{"compound": "CsNiO2F", "space_group": "Cmcm", "method": "r2SCAN+U", "compression modulus [GPa]": 33}
{"compound": "MgAs2O6", "space_group": "Pbcn", "method": "HSE06", "computed smallest direct gap [eV]": 5.22, "computed band-gap energy (incl. SOC) [eV]": 5.22, "volumetric mass density [g/cm3]": 3.88, "decomposition energy (negative if stable) [meV per atom]": 18}
{"compound": "EuAl4", "space_group": "I4/mmm", "method": "r²SCAN", "volumetric mass density [g/cm3]": 4.10, "decomposition energy (negative if stable) [meV per atom]": -14, "cohesive energy Ec [eV per atom]": 3.63, "DOS(EF) [per eV per atom]": 0.31, "lab value": "density = 3.997 g/cm³ (X-ray density)"}
{"compound": "TlGa2N3", "space_group": "Cmc21", "method": "G0W0 with spin-orbit coupling", "computed band gap [eV]": 1.28}
{"compound": "Y3Pd5", "space_group": "Cmcm", "system": "(310) surface", "method": "r²SCAN", "work function [eV]": 3.50}
{"compound": "NaSn2I5", "space_group": "Pbam", "method": "HSE06+D3", "atomic volume [Å³ per atom]": 35.6}
{"compound": "Sr5O4", "space_group": "P4/nmm", "method": "r2SCAN+rVV10", "volumetric mass density [g/cm3]": 4.64, "decomposition energy (negative if stable) [meV per atom]": 66, "cohesive energy Ec [eV per atom]": 4.98, "DOS(EF) [per eV per atom]": 0.09}
{"compound": "Ga2ThI6", "space_group": "P21/c", "method": "r2SCAN+rVV10", "heat of formation [eV per atom]": -0.91}